MgZrF6 (P4/mmm), +1.6% biaxial strain in the (001) plane by r²SCAN+SOC => volume 17.2 Å³ per atom